DFT results

[r²SCAN] Cu at the symmetric [1-100] tilt grain boundary with (11-23) boundary plane in hcp Ru, most energetically favourable site, 1 impurity atom per 0.83 nm²: solute-to-nearest-Ru distance for the Cu solute = 2.64 Å, Bader charge on the Cu solute atom = 0.10 e, Voronoi volume VV of solute Cu = 15.4 Å^3